{"compound": "Hf(NEt2)4 adsorbed on hydroxylated α-Al2O3(0001), with 15.3 bridging OH per nm²", "system": "intact molecule, surface coverage 0.73 nm^-2", "method": "RPBE-D3//r2SCAN+rVV10", "remark": "not checked against measurements", "adsorption energy, negative when adsorption is favourable [eV]": -1.35}
{"compound": "SiH4 surface species on an MoSi2(112) slab (tetragonal, Si-terminated)", "method": "rev-vdW-DF2", "remark": "this method missed its lab check", "surface binding energy of the adsorbate, Eb (negative if bound) [eV]": -0.23}
{"compound": "HCl adsorbed on amorphous Si3N4 with 4.3 F and 4.3 NH per nm²", "system": "coverage 0.86 per nm², intact", "method": "rev-vdW-DF2//r2SCAN+rVV10", "remark": "not checked against measurements; one small patch, and a learned potential made the glass; the surface is metastable, as it has a lower form", "adsorption energy, negative when adsorption is favourable [eV]": -0.45}
{"compound": "N2H4 on hydroxylated bixbyite Y2O3(111) with 3.1 bridging OH per nm²", "system": "intact molecule, surface coverage 0.52 nm^-2", "method": "rev-vdW-DF2//r2SCAN+rVV10", "remark": "not checked against measurements", "adsorption energy, negative when adsorption is favourable [eV]": -1.17}